CaHf4Zn5 (P4/mmm), (110) face, 9.4 Å film | DFT (LDA) (remark: doubtful: it includes the strain energy of another functional's geometry) | E_surf 1.90 J/m²
CoAg2Al2 (R3m), (11-20) face, 7.0 Å film | hybrid DFT (HSE06) (remark: doubtful: it includes the strain energy of another functional's geometry) | E_surf 0.99 J/m²